EAM (force field) run on PdTa [#129], uniaxial strain ε = +1.6% along [100] (remark: without LO-TO splitting) finished: top optical phonon = 162 cm-1